Q: What does r2SCAN+D3(BJ) give for an In-on-Sn substitution (In_Sn) (site 1 of 2) in Zr₂TiSn₂Se₁₀ (P3m1) (site fraction 1/6)?
A: The cell length a is 3.759 Å, the c-axis lattice parameter is 30.60 Å, the average distance from the dopant site to its 6 nearest neighbors is 2.729 Å and the per-atom volume change ΔV/V0 is -0.746 %.